First-principles data

* a-InZnO (In:Zn = 5:1), In atom (neighbours O at 2.08, 2.09, 2.13 and 2.17 Å; H at 2.24 Å; nearest metal Zn at 3.12 Å; 2.11 Å from the defect) at an O vacancy with one H 2.3 Å away (charge 0; as H on metal; the missing O was bonded to 3 In; the metals nearest to the vacant site are In at 1.9 Å, In at 2.1 Å, In at 2.2 Å, In at 2.9 Å and In at 3.3 Å): DFT-r2SCAN (remark: a learned potential made the glass; it may ionize in a larger cell; this form is never the stable one in HSE06) l = 0 component of the spin population in the atom's PAW augmentation sphere 0.036 electrons, p-orbital spin population in the atom's PAW sphere 0.035 electrons, d-orbital spin population in the atom's PAW sphere 0.010 electrons
* Si, Zn on a lattice site next to an O interstitial defect, total spin moment of 0 μB in the 0 charge state and 1 μB in the -1 charge state, with a metastable structure in the 0 charge state: HISS (remark: this method missed its lab check) acceptor ionization energy (0/1−) 0.85 eV, charge-state transition level (0/1−) under the CBM 0.57 eV
* C_i point defect near the interface of a-Al2O3 on a-InGaZn4O7, 3.5 Å into the amorphous InGaZn4O7 from interface 2, bonded to 3 O at charge +4, bonded to 1 In + 2 O at charge +2: DFT-HSE06 (remark: one site in one model) total spin magnetisation in charge state +4 0.00 μ_B, shortest bond distance from the C atom, to a neighbouring O, charge state +4 1.256 angstrom, partial charge of the carbon atom from intrinsic atomic orbitals, charge state +4 0.70 e
* a-GaZnO (Ga:Zn = 1:2), O atom (neighbours Ga at 1.82 Å (which has 4 O), Ga at 1.82 Å (4 O), Zn at 1.93 Å (4 O)), pristine, quenched model 6, 1 eV broadening, energies calibrated against the measured ZnO peak: LAK with a full core hole on r2SCAN geometries (remark: such values missed their lab check; a learned potential made the glass) O K-edge absorption onset at a cross section of 0.25 Mb 532.91 eV, normalized first moment of the O K-edge XAS spectrum over 528–548 eV 539.07 eV, position of the 1st of 3 absorption peaks at the O K edge 534.7 eV, O K-edge NEXAFS peak energy (2nd peak out of 3) 536.4 eV, energy of the 3rd of 3 peaks in the O K-edge XAS spectrum 541.5 eV
* polar orthorhombic HfO2 (Pca21, #29), Si dopant on a Hf site next to a Zr dopant on a Hf site, charge -1, spin 1/2, about C1 symmetry, nucleus: O with 1 Si at 1.68 Å and 2 Hf at 2.17 to 2.22 Å, 1.68 Å from the atom with the most spin: PBEsol on HSE06 geometries (remark: the electron may be partly the host's own; the sign means little, as η is near 1) oxygen-17 quadrupole coupling constant (QCC) 3.00 MHz
* tetragonal titanium oxide (TiO2) (P42/mnm, #136), cleavage on the (101) plane, rutile structure, cleaved between atomic layers 0.97 Å apart, both surfaces O-terminated: DFT-r2SCAN (remark: on a k-mesh that may miss the band edges) calculated band gap at a rigid opening of 0.15 Å 2.11 eV, calculated band gap at a rigid opening of 0.3 Å 1.96 eV, calculated band gap at a rigid opening of 0.41 Å 1.88 eV, calculated band gap at a rigid opening of 0.45 Å 1.85 eV, calculated band gap at a rigid opening of 0.6 Å 1.78 eV, calculated band gap at a rigid opening of 0.8 Å 1.73 eV
* tetragonal rutile SnO2, C dopant on an O site, total spin moment of 1 μB in the +5 charge state and 0 μB in the +4 charge state, with a metastable structure in the +5 charge state: DFT-r2SCAN (remark: it has rearranged away from the named sites; one charge is never the lowest (negative U); the same atoms are lower as another defect; an unsure charge correction; one charge would lose its carrier to a band; from an extrapolated curve; such values missed their lab check) Franck–Condon energy E_FC in final charge state +5, from the ground-state geometry of initial charge state +4 1.53 eV, electron–phonon coupling strength (Huang–Rhys factor) in charge state +5, from the geometry of charge state +4 58
* transition state of the gas-phase protolysis Pt(MeCp)(CH3)3 + CH3SH → Pt(CH3S)(CH3)3 + MeCpH, singlet path; MeCpH: 1-methylcyclopentadiene: ωB97X-D3(BJ) interatomic distance R(H-C) of the incipient bond 1.35 angstrom, Mayer bond order (MBO) of the H–C bond being formed 0.47
* (0001) surface of β-Si3N4 bearing 6.0 NH2 and 6.0 NH per square nanometer, band of the N-H stretch of hydrogen-bonded NH2 bonded to Si (the lower in wavenumber of 2 such; one mode per cell) at the reacting site after the step N-HfCl(NH2)2* + NH3 → N-Hf(NH2)3* + HCl (earlier: HfCl4 binds at N-H and loses Cl as HCl, then NH3 replaces the grafted group's Cl with NH2, releasing HCl (twice)), supercell cross-section 1.5 nm²: r2SCAN+rVV10 (remark: the product may have lower forms) average bond length for the stretching mode 1.026 angstrom, bond-parallel Cartesian force constant k_∥ between the two bonded atoms 36.0 eV/Å², hydrogen-to-nitrogen distance in the hydrogen bond 2.02 angstrom
* reaction Al(N(CH3)2)2(Cp)* → Al(N(CH3)2)2* + (Cp)* on Al-terminated NiAl(100): harmonic transition-state theory on r2SCAN+rVV10//rev-vdW-DF2 (remark: the same calculation in rev-vdW-DF2 missed its lab check on barriers; an adsorbate's ring lies on the surface, and has nearly left its metal) log₁₀ of the forward rate constant k_f (s⁻¹) at 200 °C 3.4, log₁₀ of the forward rate constant k_f (s⁻¹) at 300 °C 5.6, log₁₀ of the forward rate constant k_f (s⁻¹) at 400 °C 7.1
* zinc-blende GaAs (F-43m), interstitial Pt, charge +1, spin 1/2, about C1 symmetry, nucleus: As with 4 Ga at 2.45 to 2.46 Å, 3.77 Å from the atom with the most spin: r2SCAN on HSE06 geometries integrated spin magnetization in the atom's Voronoi volume 0.017 electrons
* gas-phase dissociation As(NEt2)2(OH)⁺ → As(NEt2)2⁺ + OH: ωB97M-V//ωB97X-D3(BJ) (remark: not checked against measurements) E_diss at 0 K 2.09 eV